r2SCAN+rVV10 gives orthorhombic CaTiO3 in Pnma a lowest optic-mode frequency ω_opt,min of 66 1/cm and a highest phonon frequency at Γ with the non-analytical term correction of 820 1/cm. r2SCAN+D4 predicts that GeSiSe3 in P21/c has a lowest optic-mode frequency ω_opt,min of 38 1/cm, a highest phonon frequency at Γ with the non-analytical term correction of 456 1/cm, a total width Δω of the hyperbolic spectral ranges of 128.1 1/cm and a lowest polar transverse optical phonon frequency ω_TO of 47 1/cm. DFT (r2SCAN) predicts that Mn2InMo3Se8 in R-3m has a lowest optic-mode frequency ω_opt,min of 50 1/cm. r2SCAN+U+rVV10 predicts that LuWO4 (lutetium tungsten oxide) in P2/c, #13 has a lowest optic-mode frequency ω_opt,min of 108 1/cm.